Formula & System & Functional & Remark & Adsorption free energy in the harmonic approximation at 200 °C and 10 Pa [eV] & Adsorption free energy in the harmonic approximation at 300 °C and 10 Pa [eV] & Adsorption free energy in the harmonic approximation at 400 °C and 10 Pa [eV] \\
\hline
CH$_3$C(CH$_2$)NH$_2$ on Co/Si-terminated CoSi$_2$(110) & - & r2SCAN+rVV10//rev-vdW-DF2 & the same calculation in rev-vdW-DF2 missed its lab check on binding energies & -0.43 & -0.14 & 0.16 \\
CH$_3$Cl on (110)-oriented tetragonal MoSi$_2$ with a mixed Mo/Si terminating layer & - & r2SCAN+rVV10//rev-vdW-DF2 & the same calculation in rev-vdW-DF2 missed its lab check on binding energies & 0.33 & 0.54 & 0.76 \\
Al(CH2CHCH2)Cl2 adsorbed on Al-terminated Ni2Al3(10-11) & - & rev-vdW-DF2 & this method missed its lab check on binding energies & -1.32 & -1.01 & -0.70 \\
PtF$_3$ on Pt(111) & - & optB88-vdW//rev-vdW-DF2 & the same calculation in rev-vdW-DF2 missed its lab check on binding energies & -2.07 & -1.78 & -1.50 \\
Al(CH3CH(CH2)CH3)3 adsorbed on Al/Ru-terminated RuAl(110) & - & optB88-vdW//rev-vdW-DF2 & the same calculation in rev-vdW-DF2 missed its lab check on binding energies & -1.18 & -0.85 & -0.53 \\
Si-terminated HfSi(210) (lattice constants b < c < a) with adsorbed CO$_2$ & - & r2SCAN+rVV10//rev-vdW-DF2 & the same calculation in rev-vdW-DF2 missed its lab check on binding energies & -0.33 & -0.08 & 0.16 \\
AlHCl2 adsorbed on Al-terminated D023-ZrAl3(110) & - & r2SCAN+rVV10//rev-vdW-DF2 & the same calculation in rev-vdW-DF2 missed its lab check on binding energies & -1.05 & -0.79 & -0.53 \\
CH$_3$N(CH$_3$)CH$_2$CHNCH$_3$ surface species on a NiAl(100) slab with aluminum termination & - & RPBE//rev-vdW-DF2 & the same calculation in rev-vdW-DF2 missed its lab check on binding energies & -0.14 & 0.19 & 0.52 \\
cyclo[CH2CH2CH2CH2CH2CH2CHCH] adsorbed on Ir(100) & - & rev-vdW-DF2 & this method missed its lab check on binding energies & -0.68 & -0.39 & -0.11 \\
NiCl2 adsorbed on Ni(111) & - & r2SCAN+rVV10//rev-vdW-DF2 & the same calculation in rev-vdW-DF2 missed its lab check on binding energies & -1.97 & -1.71 & -1.46 \\
AlI3 adsorbed on Al/Cu-terminated η2-CuAl(001) (axes b < c < a) & - & rev-vdW-DF2 & this method missed its lab check on binding energies & -1.16 & -0.90 & -0.63 \\
AlClI$_2$ adsorbate on Al/Cu-terminated θ-phase CuAl$_2$(101) & - & rev-vdW-DF2 & this method missed its lab check on binding energies; some starts fell apart, so it may be short-lived & -0.55 & -0.29 & -0.04 \\
Al(acac)(CH3)2 adsorbed on Mo(111) & acac: acetylacetonate & RPBE//rev-vdW-DF2 & the same calculation in rev-vdW-DF2 missed its lab check on binding energies & 0.37 & 0.71 & 1.04 \\
SiBr$_2$ surface species on ScSi(010) with Sc and Si in the topmost layer (axis lengths c < a < b) & - & r2SCAN+rVV10//rev-vdW-DF2 & the same calculation in rev-vdW-DF2 missed its lab check on binding energies & -2.36 & -2.11 & -1.86 \\
Ti(CH3)Cl3 adsorbed on Al-terminated Al3Ti(110) & - & rev-vdW-DF2 & this method missed its lab check on binding energies & -0.77 & -0.48 & -0.19 \\
CH$_3$CCH on Si/Ti-terminated Ti$_5$Si$_3$(0001) & - & optB88-vdW//rev-vdW-DF2 & the same calculation in rev-vdW-DF2 missed its lab check on binding energies; the program warned about an electronic state & -2.81 & -2.53 & -2.25 \\
SiCl$_2$ on Rh(100) & - & optB88-vdW//rev-vdW-DF2 & the same calculation in rev-vdW-DF2 missed its lab check on binding energies; some starts fell apart, so it may be short-lived & -2.21 & -1.95 & -1.70 \\
SiI3N(C(CH3)(NCH3))(CH3) adsorbed on Ni/Si-terminated NiSi(010) (axes b < a < c) & - & rev-vdW-DF2 & this method missed its lab check on binding energies; a lower, chelated state may have been missed & -0.27 & 0.08 & 0.43 \\